First-principles data

1. TiSi<sub>2</sub>O<sub>6</sub> (space group #21), C222 chemical order, 33% hetero-pairs: SevenNet-l3i5 (machine-learned potential) E − E(C222 order, 67% unlike pairs) 12.45 meV/atom